amorphous boron-carbon-hydrogen (48 at.% B, 37 at.% C and 15 at.% H, 2.484 g/cm3) | r²SCAN+rVV10 (remark: a learned potential made the glass; the glass is under strong stress; this method failed its lab check; its conductivities tend to be low) | Allen–Feldman κ at 600 K 2.33 W/(m K)
a-Si0.81Sc0.11Y0.08O1.9 | DFT (r2SCAN) (remark: a learned potential made the glass) | computed band gap including tail states 4.773 eV